Simulation summary

| Formula | Symmetry | Case | Theory | Result |
|---|---|---|---|---|
| triclinic K2AtBr5 | P-1, #2 | - | r²SCAN shifted to the HSE06 gap + spin-orbit coupling | refractive index at 589 nm 2.96 |
| hexagonal Sr5P3F | P63/mcm, #193 | electrons | HSE06 + spin-orbit coupling | highest power factor over relaxation time (300 K) 15 ×10¹⁰ W/(m K² s); highest power factor over relaxation time (600 K) 26 ×10¹⁰ W/(m K² s); highest power factor over relaxation time (900 K) 37 ×10¹⁰ W/(m K² s) |
| orthorhombic CuVO4 | Imma, #74 | temperature: 600 K | r²SCAN+rVV10 | frequency below which heat is carried in 100 nm grains (50%) 135 cm-1; frequency below which heat is carried in 100 nm grains (90%) 454 cm-1 |
| ScCoIrB2 | I-4m2 | 193Ir Mössbauer spectrum | r2SCAN | quadrupole splitting (Ir) 3.32 mm/s; field gradient Vzz (Ir) 21.5 ×10²¹ V/m²; field gradient's asymmetry (Ir) 0.00 |
| tetragonal Sr6Bi3O2 | I4/mmm, #139 | neutral vacancy on the strontium sublattice, Wyckoff 4e, x = 0, y = 0, z = 0.31, strontium-rich growth conditions | r²SCAN+rVV10 | unrelaxed formation energy 5.69 eV |
| tetragonal Y2IrIn | P4/mmm, #123 | - | r2SCAN | field gradient Vzz (Ir) 8.11 ×10²¹ V/m²; field gradient's asymmetry (Ir) 0.00; quadrupole coupling size (Ir) 160 MHz; highest NQR line (Ir) 80.0 MHz |
| orthorhombic Y2Cu3Au | Fmmm, #69 | 197Au Mössbauer spectrum | r2SCAN | quadrupole splitting (Au) 3.50 mm/s; field gradient Vzz (Au) 32.9 ×10²¹ V/m²; field gradient's asymmetry (Au) 0.05 |
| tetragonal ScZrFeCo | P4mm, #99 | - | r²SCAN + spin-orbit coupling | magnetic anisotropy constant -0.32 MJ/m³; magnetic anisotropy energy -0.063 meV per magnetic atom |
| tetragonal Cs3MnCl5 | I4/mcm, #140 | - | r²SCAN + spin-orbit coupling | orbital moments (spins along c, Mn) 0.005 μB; orbital moments (spins along a, Mn) 0.005 μB |
| monoclinic La8Au2Zn | C2/m, #12 | - | r2SCAN | field gradient Vzz (Au) 20.9 ×10²¹ V/m²; field gradient's asymmetry (Au) 0.41; quadrupole coupling size (Au) 277 MHz; highest NQR line (Au) 142 MHz |
| rhombohedral CoNiRhIr | R3m, #160 | - | r2SCAN | field gradient Vzz (Ir) 8.05 ×10²¹ V/m²; field gradient's asymmetry (Ir) 0.00; quadrupole coupling size (Ir) 159 MHz; highest NQR line (Ir) 79.4 MHz |
| rhombohedral chromium diselenide (CrSe2) | R3m, #160 | - | r²SCAN + spin-orbit coupling | orbital moments (spins along [−0.05 −0.05 1], Cr) 0.001 μB; orbital moments (spins along [1 0.55 0], Cr) 0.013 μB |